Simulation summary

compound  symmetry  case  functional  remark  result
Al5As3Sb2  Cm  (010) facet, 6.2 Å film  PBEsol  -  surface formation energy 0.74 J/m^2
chalcopyrite MgGeAs2  -  substitutional vanadium impurity at the Mg site, 1 in 10  r2SCAN  -  net spin magnetization integrated over the cell 3 μB; maximum site-projected spin moment 2.376 μB
Ag2S  Cmcm  Hg substituting for Ag (6-fold site), 1 in 16  PBEsol  -  a-axis lattice constant 4.532 Å; b 7.118 Å; cell length c 7.437 Å; ⟨d⟩ from the doped site to its 2 NNs 2.810 Å; volume change per atom 2.508 %
YRhF6  R-3  -  PBEsol+DMFT  -  max. long-lived d moment (PM state) 0.016 μB; largest instantaneous d-shell moment m_inst 0.781 μB
Lu2O2Se  P63/mmc  (11-20) facet, 5.6 Å film  r2SCAN  -  IP 5.24 eV
Zn2WO4  C2/c  -  HISS  -  computed E_gap 2.13 eV
Pb2SnS2Se  P-3m1  -  r²SCAN+rVV10  doubtful: the gap is so narrow that the bands may be inverted  me* 0.12 mₑ
Mn2Te3  P63/mcm  (10-11) facet, 4.0 Å film  r2SCAN  doubtful: it includes the strain energy of another functional's geometry  surface formation energy 0.28 J/m^2
SrZn2Ge2  P4/nmm  (100) facet, 4.3 Å film  PBEsol  doubtful  near-Fermi-level density of states (DOS, window half-width ≈ 0.2 eV) 0.558 states/eV per atom
PdTl2Br6  Fm-3m  -  PBEsol  -  atomic volume 28.6 Å³/atom
AuIn2Sn2Sb  R-3m  (11-20) facet, 8.1 Å film  PBEsol  -  near-Fermi-level density of states (DOS, window half-width ≈ 0.2 eV) 0.605 states/eV per atom
SrAgBiSe3  P21/m  (010) facet, 10.4 Å film  r²SCAN+D3(BJ)  -  surface formation energy 0.65 J/m^2
HfTi2N3  P4/nmm  C_N (next to 6 Ti), 1 in 24  r2SCAN  -  substitution energy 1.44 eV
RbAuS2O8  P-1  Au_i[0], 36-atom cell  HSE06  -  greatest distance moved by any host atom 0.580 Å
V6Zn2N  P4/mmm  -  r2SCAN  -  a-axis lattice constant 4.001 Å; cell length c 6.989 Å; mass per unit volume 6.686 g/cm^3; mean distance to the closest neighbouring atom 2.248 Å; Zn–neighbour distance averaged over the 12 closest atoms 2.716 Å
CaPtP  P-6m2  -  vdW-DF  doubtful: it includes the strain energy of another functional's geometry  formation energy per atom -1.16 eV per atom
In2PSb  I-42d  -  PBEsol  -  bulk elastic modulus 53 GPa
Y3RhPd2InSn2  Amm2  (110) facet, 3.6 Å film  r2SCAN  -  vacuum work function 3.30 eV
CrAl  Imma  -  PBEsol  -  atomic volume 12.9 Å³/atom
Mg4ZnSe5  R3m  (11-20) facet, 6.2 Å film  PBEsol  -  computed E_gap 2.48 eV
AlNbO4  C2/c  Va_Nb[0], 24-atom cell, from the pure elements  r²SCAN+D3(BJ)  -  E_form 17.09 eV
CaLa2HfO6  P21/c  -  HSE06  -  minimum interatomic distance 2.071 Å
Bi3TaO7  C2221  O_i[0], 44-atom cell  HSE06  -  computed largest spacing between adjacent energy levels near the Fermi level 3.607 eV; computed E_LUMO − E_HOMO 3.607 eV
Zr2IrP  P21/m  (001) facet, 21.2 Å film  PET-OMat-S (machine-learned potential)  -  surface formation energy 1.48 J/m^2